- Na3YF6 [R3]: r2SCAN net magnetization 0.0 Bohr magnetons per atom